LAK on r²SCAN geometries predicts that an O atom (bonded to 3 In and 1 Zn; 2.65 Å from the defect) at an O vacancy holding two H (charge 0; as two H on metals; the missing O was bonded to 3 In and 1 Ga; nearest metals Ga at 1.9 Å, In at 2.3 Å, In at 2.3 Å, In at 2.4 Å and In at 3.5 Å) in amorphous In-Ga-Zn-O (In:Ga:Zn = 5:1:3) (remark: such values missed their lab check; a learned potential made the glass; the sign means little, as η is near 1) has a ¹⁷O NMR quadrupolar coupling parameter C_Q of 2.25 MHz. r²SCAN (VASP) gives Se_Ru at the (111) intrinsic stacking fault in ruthenium (No. 225) a relaxation volume far from the fault of 3.5 Å3. HSE06 hybrid DFT predicts that the (112) twin interface in monoclinic HfO₂ (remark: not checked against measurements; a lower structure may exist) has a GB energy of 1.550 J/m². HSE06 hybrid DFT gives antisite As on the Ga sublattice in zincblende gallium arsenide (No. 216) (net spin moment: 0 μB for charge +2, 1 μB for charge +1) a (+1/+2) level relative to the valence band maximum of 0.49 eV and a (+1/+2) level's depth below the conduction band minimum of 0.86 eV. r²SCAN+rVV10 gives monoclinic (P21/c) Hf0.5Zr0.5O2 with Er on 6.25% of the cation sites and compensating vacancies on 1.56% of the O sites (clamped to the polar phase's (111) plane at +2% biaxial strain, in its own lowest orientation, one quasi-random Hf15Zr15Er2O63 cell) a V per cation of 33.91 Å3 and a σ_∥ (mean in-plane stress, tensile positive) of -2.7 GPa. HSE06-D3(BJ)//r²SCAN+rVV10 gives the etch step (*O)3SiF + HF(g) + H2O(g) → (*O)2SiF2 + *OH + H2O(g) (HF breaking the Si-O back bond, with H2O as the proton's relay) on amorphous SiO₂ with an OH coverage of 4.1 nm⁻² (1.45 nm² cell, Si site starting with one 1.59 Å bond to F and 1.60, 1.62 and 1.63 Å bonds to O) (remark: not checked against measurements; one patch of a glass that a learned potential made; one site of one small amorphous model; the reference surface relaxed to a lower form; the surface is metastable, as it has a lower form) an initial-state coadsorption energy E_coads for both molecules (negative values indicate binding) of -1.27 eV, a ΔE_r from isolated reactants to desorbed products of -1.01 eV, an energy of the separated products relative to the separated reactants, at the most favourable site found of -1.54 eV and a ΔE_rxn (separated reactants → adsorbed products, before desorption) of -1.59 eV. r²SCAN+rVV10//rev-vdW-DF2 gives Ni(dmap) adsorbed on Al/Ni-terminated NiAl(110) (dmap: 1-dimethylamino-2-propoxide) (remark: the same calculation in rev-vdW-DF2 missed its lab check) a ΔE_f (vs. Ni(s), CH₄(g), H₂O(g), NH₃(g), H₂(g)) of 3.96 eV. RPBE + a wind-force scattering model predicts that the jump of one matrix aluminum atom into an adjacent vacant aluminum site in ruthenium aluminide (No. 221) (2.98 Å hop along (1, 0, 0) in fractional coordinates) (remark: the same calculation in r2SCAN missed its lab check; not relaxed in its magnetic state; its sign is often wrong in transition metals) has a wind effective charge–resistivity product K for current along the hop direction (negative if the atom is pushed with the electrons) of 106 uOhm cm. r²SCAN-D4//ωB97X-D3(BJ) gives gaseous MoCpMe⁺ (quartet, cation of: (cyclopentadienyl)(methyl)molybdenum) a ΔE_elec (doublet − quartet) of 0.38 eV. ωB97X-D3(BJ) predicts that gaseous Rh(O)H⁺ (quartet, cation of: hydridooxorhodium) has a Rh–O distance of 1.700 angstrom, a Rh–H distance of 1.521 angstrom and a ∠H–Rh–O of 88 degrees. ωB97M-V//ωB97X-D3(BJ) gives gas-phase elimination of atomic fluorine from CF₃Br⁺ yielding CF₂Br⁺ (remark: not checked against measurements; a structure keeps a stray imaginary mode) a ΔE_diss(0 K) of 2.28 eV. HSE06 on r²SCAN geometries predicts that an O atom (bonded to 1 In and 2 Zn; 3.76 Å from the defect) at an O vacancy (charge +2; the missing O was bonded to 2 Ga and 1 Zn; nearest metals Ga at 2.5 Å, Ga at 2.9 Å, Zn at 3.0 Å, Ga at 3.6 Å and In at 3.8 Å) in reduced-density amorphous InGaZnO₄ (ρ = 4.75 g cm⁻³) (remark: such values missed their lab check; a learned potential made the glass) has a ¹⁷O NMR quadrupolar coupling parameter C_Q of 5.05 MHz. harmonic transition-state theory on rev-vdW-DF2 gives SiHCl(a) → SiCl(a) + H(a) on the Mo(321) facet (remark: this method missed its lab check on barriers) a log10 of the rate constant of the forward reaction in s⁻¹ at 200 °C of 12.9, a log10 of the rate constant of the forward reaction in s⁻¹ at 300 °C of 13.0, a log10 of the rate constant of the forward reaction in s⁻¹ at 400 °C of 13.0 and a log10(k_rev/s⁻¹) at 300 °C, per site at unit coverages of 8.3. r²SCAN with HSE06 band edges gives Ru incorporated on the Al sublattice in w-aluminum nitride a highest stable charge state of 3 e. HSE06 on r²SCAN geometries predicts that a Ga atom (bonded to 4 O at 1.83 to 1.96 Å) (the higher in coupling of 2 such) in indium gallium oxide (amorphous, 1 In per 2 Ga) (undefected host, quenched structure no. 2) (remark: such values missed their lab check; a learned potential made the glass) has a nuclear quadrupole coupling constant C_Q of ⁷¹Ga of 30.6 MHz. ωB97X-D3(BJ) predicts that gaseous TiH2Cl2⁺ (doublet, rearranged, cation of: dichlorodihydridotitanium) has a Hirshfeld spin on each Cl of -0.01. r²SCAN+rVV10//rev-vdW-DF2 predicts that the reaction Rh(C2H4)2(acac)(g) + 3/2 N2H4(g) → Rh(s) + 2 C2H4(g) + 3 HCN(g) + 2 CO(g) + 5 H2(g) (acac: acetylacetonate) (remark: this method missed its lab check, putting depositions too far uphill) has an electronic reaction energy ΔE_r of 7.91 eV, a ΔG_rxn (200 °C, each gas at 1 bar) of -0.10 eV, a ΔG_rxn (300 °C, each gas at 1 bar) of -1.45 eV and a ΔG_rxn (400 °C, each gas at 1 bar) of -2.81 eV. r²SCAN+rVV10 predicts that a free-standing (001) film of 8 cation layers cut from polar orthorhombic (Pca21) Hf0.5Zr0.5O2 (polar axis c, Hf and Zr in alternate planes, with 2 H2O taken up on each face per 26 Å² cell, faces named by its polarization as cut) (remark: not checked against measurements; the film left that phase as it relaxed, and what it became depends on the search) has a ⟨M–O⟩ bond length of 3-coordinated O at the negative polar (P⁻) termination of 2.09 angstrom, a mean Bader charge on O atoms coordinated to 3 cations on the negatively poled surface of -1.30 e, a mean bond distance to the cations for 2-coordinate OH on the negatively polarised face of 2.19 angstrom and a ⟨q_Bader⟩ for OH coordinated by 2 cations on the negative polar face of -0.70 e. transition-state theory on rev-vdW-DF2//r²SCAN+rVV10 predicts that the reaction [C4H7O]* + MoCl5 → Cl* + [C4H7O]MoCl4* at a full inhibitor layer of butanal (bound by butanal → C4H7O* + ½ H2; 5.6 per nm²) on bare (100) face of TiN (lateral cell area 1.78 nm², under 10 Pa of gas) (remark: not checked against measurements; each molecule is taken to wait as the bound ion; from a constrained structure, not a true saddle; other bonds change too; the top may be a constrained point on the way into the layer; with estimated vibrations) has a common logarithm of the rate coefficient for the reverse process (per second) at 400 °C of -5.4. scalar-relativistic r²SCAN gives an isolated pair of neutral Ne and Cs atoms (lowest electronic state found, relative to the separate atoms) (remark: not checked against measurements) a potential energy of interaction with the atoms 0.6 Å apart of 621.5 eV, a potential energy of interaction with the atoms 0.7 Å apart of 388.1 eV, a potential energy of interaction with the atoms 0.8 Å apart of 241.3 eV, a potential energy of interaction with the atoms 0.9 Å apart of 149.8 eV, a potential energy of interaction with the atoms 1 Å apart of 95.00 eV and a potential energy of interaction with the atoms 1.1 Å apart of 62.25 eV. harmonic transition-state theory on r²SCAN+rVV10//rev-vdW-DF2 predicts that the reaction CCN* → CN* + C* on Ni/Si-terminated NiSi(111) (remark: the same calculation in rev-vdW-DF2 missed its lab check on barriers; the surface itself rearranges) has a log10(k_rev/s⁻¹) at 300 °C, per site at unit coverages of -1.3. r²SCAN+rVV10//rev-vdW-DF2 gives scission of surface-bound CHCCC into surface-bound CCC and CH on the Al termination of θ-CuAl₂(001) (remark: the same calculation in rev-vdW-DF2 missed its lab check; the surface itself rearranges) an activation barrier relative to the adsorbed reactant of 1.80 eV. G0W0@r²SCAN + r²SCAN relaxation energies gives Ta on Ge's site in zinc-blende GeSi (F-43m) (remark: spin-orbit coupling matters here, and is left out; less sure for a partly filled d or f shell; a charge may not be stable; not converged with the cell's size; not checked against measurements) a (0/+1) level relative to the valence band maximum of 0.15 eV. harmonic transition-state theory on optB88-vdW//rev-vdW-DF2 predicts that the reaction COOH* → CO2* + H* on Al/Ir-terminated IrAl(110) (remark: the same calculation in rev-vdW-DF2 missed its lab check on barriers) has a log10 of the rate constant of the forward reaction in s⁻¹ at 200 °C of 5.7, a log10 of the rate constant of the forward reaction in s⁻¹ at 300 °C of 7.0, a log10 of the rate constant of the forward reaction in s⁻¹ at 400 °C of 7.9 and a log10(k_rev/s⁻¹) at 300 °C, per site at unit coverages of 5.8.